compound & symmetry & theory & electronic DOS in a window of about ±0.4 eV centered on the Fermi energy [states/eV per atom] \\
\hline
LaZr$_2$Ga$_2$ & I4/mmm, No. 139 & DFT (r2SCAN) & 1.073 \\